Simulation summary

## monoclinic HfO<sub>2</sub>, tungsten–vacancy complex (W<sub>Hf</sub>–V<sub>O</sub>), charge +1, spin 1/2, on the O site with 4 Hf at a mean 2.20 Å, about C1 symmetry, nucleus: O with 1 W at 1.94 Å and 2 Hf at 2.13 to 2.16 Å, 1.94 Å from the atom with the most spin
r2SCAN on HSE06 geometries results
remark: in a test radical the isotropic part was over 25% off the all-electron value
isotropic part of the ¹⁷O hyperfine tensor: -4.28 MHz
uniaxial hyperfine constant b of the oxygen-17 nucleus (A∥ = a + 2b): -7.45 MHz

## monoclinic ZrO2 (space group P21/c), Mn on Zr's site, charge -2, spin 5/2, about C1 symmetry, nucleus: O with 2 Zr at 1.98 to 2.07 Å and 1 Mn at 2.12 Å, 2.12 Å from the atom with the most spin
r2SCAN on HSE06 geometries results
remark: in a test radical the isotropic part was over 25% off the all-electron value
isotropic part of the ¹⁷O hyperfine tensor: -8.70 MHz
uniaxial hyperfine constant b of the oxygen-17 nucleus (A∥ = a + 2b): -0.99 MHz

## alpha-Al<sub>2</sub>O<sub>3</sub> (space group R-3c), chlorine–fluorine complex (Cl<sub>O</sub>–F<sub>O</sub>), charge -1, spin 1/2, about C1 symmetry, nucleus: O with 4 Al at 1.79 to 2.02 Å, 2.67 Å from the atom with the most spin
DD-PBE0 on HSE06 geometries results
remark: this charge is never the stable one
isotropic part of the ¹⁷O hyperfine tensor: -95.1 MHz
uniaxial hyperfine constant b of the oxygen-17 nucleus (A∥ = a + 2b): -10.8 MHz
nuclear quadrupole coupling constant of ¹⁷O: 2.55 MHz
Voronoi atomic spin population ρ: 0.080 electrons

## hafnon (HfSiO<sub>4</sub>), lanthanum–lanthanum complex (La<sub>Hf</sub>–La<sub>Hf</sub>), charge -1, spin 1/2, about C2h symmetry, nucleus: O with 1 Si at 1.61 Å, 1 Hf at 2.16 Å and 1 La at 2.27 Å, 4.18 Å from the atom with the most spin, mean of 2 alike
r2SCAN on HSE06 geometries results
remark: in a test radical the isotropic part was over 25% off the all-electron value
isotropic part of the ¹⁷O hyperfine tensor: -10.2 MHz
uniaxial hyperfine constant b of the oxygen-17 nucleus (A∥ = a + 2b): -9.99 MHz

## monoclinic Ga<sub>2</sub>O<sub>3</sub>, iron–nitrogen complex (Fe<sub>Ga</sub>–N<sub>O</sub>), charge +1, spin 5/2, on the Ga site with 6 O at a mean 2.00 Å and the O site with 3 Ga at a mean 1.87 Å, about Cs symmetry, nucleus: O with 3 Ga at 1.82 to 2.06 Å and 1 Fe at 2.13 Å, 2.13 Å from the atom with the most spin, mean of 2 alike
DD-PBE0 on HSE06 geometries results
isotropic part of the ¹⁷O hyperfine tensor: -9.47 MHz
uniaxial hyperfine constant b of the oxygen-17 nucleus (A∥ = a + 2b): -2.66 MHz
nuclear quadrupole coupling constant of ¹⁷O: -2.88 MHz
Voronoi atomic spin population ρ: 0.068 electrons